{"compound": "triclinic ZrCs₂Br₃Cl₃", "space_group": "P1, no. 1", "method": "r²SCAN+rVV10", "ΔE_mix vs. P3̄m1 Cs₂ZrCl₆ and P3̄m1 Cs₂ZrBr₆ [meV/atom]": 5.193}